formula; symmetry; case; functional; result
Al2GaN2P; P3m1, trigonal; C substituting for N (site 1 of 4), C doping level: 25%; OFR2; near-Fermi-level density of states (DOS, window half-width ≈ 0.4 eV) 0.141 states/eV per atom
IrRu2Sc3; P4/mmm, tetragonal; neutral Ru vacancy, 24-site supercell; r²SCAN; "average outward relaxation of the first-neighbor shell around the defect 0.014 Å; maximum atomic displacement in the host lattice 0.029 Å"